Formula & Symmetry & Case & Method & Remark & Result \\
\hline
Co5NiPt2 & P4/mmm & double counting: fixed, kelvin: 1200 & PBEsol+DMFT at 1200 K with a fixed double counting, paramagnetic & - & PM-state E$_{gap}$ (DMFT) 0.0 eV; m*/m$_{band}$ (DMFT) 2.5; linear specific-heat coefficient γ (DMFT, per f.u.) 142.0 mJ/(mol K²); DMFT long-time local moment along one axis in the paramagnetic state, maximum over sites 1.3 μ_B; max. local √⟨m_z²⟩ (DMFT) 1.78 μ_B \\
VTcCl$_4$F$_2$ & C2/m, No. 12 & - & r2SCAN+U & - & V/N 21.0 Å^3/atom \\
Si$_5$P$_4$ & I$\bar{4}$, No. 82 & - & r²SCAN & - & crystal density 2.47 g/cm^3; signed distance to the hull of all other phases (positive above) 42 meV per atom; atomization energy per atom 4.22 eV atom⁻¹ \\
Cd3Fe(SO4)4 & Pm & - & GGA-PBEsol & the magnetic order is undecided & total magnetic moment per atom 0.17 μB/atom \\
Zn2In2Te5 & C2 & - & r²SCAN & - & total magnetic moment per atom 0.00 μB/atom \\
LiTiFeH$_6$ & F$\bar{4}$3m, No. 216 & - & r²SCAN & - & crystal density 3.36 g/cm^3; signed distance to the hull of all other phases (positive above) 30 meV per atom; atomization energy per atom 3.05 eV atom⁻¹ \\
Mn$_2$Pd$_4$AlSb & P4/mmm, No. 123 & - & r²SCAN & - & ΔH$_f$ -0.59 eV atom⁻¹ \\
RbNaCu$_2$O$_4$ & P2$_1$/m, No. 11 & - & r2SCAN+rVV10, from the elastic constants & - & compressional wave speed in the polycrystal 4.28 km/s; shear-wave speed in the polycrystal 2.21 km/s; elastic Debye temperature 249 K \\